Computed values

At the r²SCAN level, Pd diffusing by the vacancy mechanism in TaN (P-6m2) (N-site substitutional–vacancy pair, vacancy also on the N site) shows a net Bader charge of the Pd atom in the transition state of -0.90 e, a Pd magnetic moment at the saddle point of 0.04 μB, a V$_{rel}$ (saddle point) of 17.6 Å³, a shortest Pd-N interatomic distance at the saddle point of 2.06 Å and a shortest Pd-Ta interatomic distance at the saddle point of 2.35 Å.
According to r²SCAN, Pd migration by the interstitial mechanism in TiTaN2 (I41/amd) (an ordered alloy) has a net atomic charge of Pd from Bader analysis, lowest-energy state of -0.06 e, a magnetic moment of the palladium atom in the minimum-energy configuration of 0 μB, a ground-state relaxation volume of 25.0 Å³, a minimum Pd-N distance in the ground state of 1.98 Å and a minimum Pd-Ti distance in the ground state of 2.22 Å.
At the r2SCAN on r2SCAN+rVV10 geometries level, a surface Pd atom (bonded to H and 9 Pd, and to Si of the adsorbate; 0.1 Å above the adsorbate-free surface's top heavy atom; one of 3 alike) beside reacted SiH3(NiPr2) (split into C6H14NSi (on Pd) and 3 × H (on Pd)) on clean Pd(111) (surface coverage 0.95 nm⁻²) (remark: other products may be lower) shows a net Bader charge of the palladium atom in the ground state of -0.29 e, a Pd Bader charge (core-hole state, incl. hole charge) of -0.01 e and a highest minus lowest initial-state Pd 3d5/2 core-level shift (CLS) among like atoms of 0.07 eV.